Calculated properties

At the r2SCAN+rVV10 level, monoclinic BiZn$_{2}$RhO$_{5}$ [Cm] shows a calculated minimum direct band gap of 0.48 eV.

At the HSE level, rhombohedral NaInSe$_{2}$ [R$\bar{3}$m] shows a calculated minimum direct band gap of 2.12 eV and a calculated band gap in the presence of spin-orbit coupling of 1.78 eV.

According to r2SCAN+rVV10, triclinic FeP$_{3}$N$_{6}$ [P1] has a calculated minimum direct band gap of 1.14 eV.

According to r²SCAN, rhombohedral MnMoN$_{2}$ [R3m] has a calculated minimum direct band gap of 0.87 eV.

According to r2SCAN+U, monoclinic Co$_{2}$VO$_{5}$ [C2/c] has a calculated minimum direct band gap of 1.65 eV.

At the r2SCAN+U level, tetragonal Cu$_{4}$BeO$_{5}$ [I$\bar{4}$m2] shows a calculated minimum direct band gap of 1.36 eV.

According to HSE, orthorhombic CaPt$_{3}$O$_{6}$ [Cmmm] has a calculated minimum direct band gap of 1.11 eV.

At the r²SCAN level, orthorhombic Y$_{4}$O$_{5}$ [Pbca] shows a calculated minimum direct band gap of 0.84 eV.